First-principles data

MACE-MPA-0 (machine-learned potential) gives tetragonal Ba2ZrSnO6 (space group P4/mmm) a lowest optical phonon at the zone centre (negative if imaginary) of 72.84 cm⁻¹.
PBEsol gives trigonal NbMoN2 (space group P-3m1) (-3% strain applied along the [0001] axis) a density of states within about 0.2 eV of the Fermi level of 0.378 states/eV per atom, an energy relative to the unstrained cell of 22.02 meV/atom and a uniaxial stress, positive in tension of -22.80 GPa.
PBE+U predicts that hexagonal Be3Gd2Zn3Sb3 (space group P-62m) has a lattice constant a of 7.981 Å and a lattice constant c of 3.976 Å.
PBE predicts that antiperovskite Mn3GaC has a net magnetic moment of 0.85 μB per atom. Measurements on Mn3GaC (Pm-3m) find a saturation moment per atom of 0.852 μB (cubic perovskite, ferromagnetic cubic phase).